We ran PBEsol on β-zirconium (Im-3m) and found that its density of states within about 0.2 eV of the Fermi level is 1.641 states/eV per atom.